Computed values

According to HSE06 on r²SCAN geometries, an O atom (bonded to 2 Ga and 1 Zn at 1.89 to 1.98 Å) in amorphous InGaZnO4 of low density (4.75 g/cm³) (defect-free, quenched sample 2) (remark: such values missed their lab check; a learned potential made the glass) has a ¹⁷O quadrupole coupling C_Q (eQV_zz/h) of -4.57 MHz.